Crystal	Case	Theory	Remark	O K-edge NEXAFS onset shift referenced to the same atom without the defect [eV]	O K-edge absorption centroid shift relative to the same atom without the defect [eV]
amorphous InGaZnO$_{4}$	O atom (of a hydroxyl; neighbours Ga at 1.87 Å (which has 4 O), Zn at 2.09 Å (4 O), Zn at 2.09 Å (4 O); H at 1.000 Å; 1.0 Å from the defect) at interstitial H (charge +1; as a hydroxyl; nearest metals Ga at 2.5 Å, Zn at 2.5 Å, Zn at 2.5 Å, Zn at 2.6 Å and Ga at 3.0 Å)	r²SCAN with half a core hole	such values missed their lab check; a learned potential made the glass	2.49	1.49